Computed values

Sr2RhCu3Ga4 intermetallic (P-4m2) by r2SCAN => interband ε2 (0.5 eV) 61, interband ε2 (0.75 eV) 52, interband ε2 (1 eV) 38, interband ε2 (1.25 eV) 29, interband ε2 (1.5 eV) 24, interband ε2 (2 eV) 13
LiLa5Si4ON10 (P1) by r2SCAN => volume 13.7 Å³/atom
yttrium cobalt nickel phosphide YCoNiP2 (I-4m2) by r2SCAN => volume 13.9 Å³/atom
francium rubidium antimonide FrRb2Sb (Fm-3m) by r2SCAN+rVV10 => volume 43.8 Å³/atom
manganese arsenide MnAs4 (C2/m) by r2SCAN => elastic constant (C11) 89.9 GPa, elastic constant (C12) 28.8 GPa, elastic constant (C13) 13.3 GPa, elastic constant (C22) 80.8 GPa, elastic constant (C23) 30.4 GPa, elastic constant (C33) 81.1 GPa
strontium europium tungsten oxide SrEuW4O12 (Pmm2) by HSE06 => sizes of the largest moments within atomic spheres (Eu) 6.83 μB, sizes of the largest moments within atomic spheres (W) 0.27 μB
cerium nickel silicide CeNiSi2 (Cmcm) by r2SCAN => field gradient Vzz (Ni) 0.55 ×10²¹ V/m², field gradient's asymmetry (Ni) 0.28, quadrupole coupling size (Ni) 2.17 MHz, highest NQR line (Ni) 1.10 MHz
YSc intermetallic (C2/m) by r2SCAN => nearest neighbours (Sc–Sc) 3.22 Å, nearest neighbours (Y–Sc) 3.40 Å
uranium ruthenium antimonide URuSb (P-62m) by r2SCAN => magnetic moment 0.75 μB/atom
francium iron hydride Fr3FeH6 (Fm-3m) by r2SCAN => Curie Weiss temperature -0.89 K
Sr3Te2Se (Immm) by r2SCAN + SOC => r2SCAN gap with the coupling 1.95 eV
Ca2SiSe4 (Ama2) by r2SCAN + SOC => valence spin splitting 4 meV, valence spin splitting coefficient α 0.14 eV Å, conduction spin splitting 0.00 meV
ZnFeCrO4 (Imma) by HSE06 => calculated least direct gap 2.69 eV
Cr2NiIr intermetallic (P4/mmm) by r2SCAN => reflectance (450 nm) 65 %, reflectance (550 nm) 66 %, reflectance (633 nm) 57 %, reflectance (650 nm) 56 %
ZnGa7 (Fm-3m) by r2SCAN => plasma frequency 11.05 eV, rms Fermi velocity 15.6 ×10⁵ m/s, resistivity times mean free path 6.59 ×10⁻¹⁶ Ω m²
sodium strontium chromium fluoride NaSrCrF6 (P2_1/c) by r2SCAN+U => electron density of states mass 4.5 m_e, effective density of conduction states at 300 K 2.4e+20 per cm³, distance to the next conduction band of its spin 0.00 eV, distance to the conduction bottom of the other spin 0.82 eV, hole mass 48 m_e, hole density of states mass 17 m_e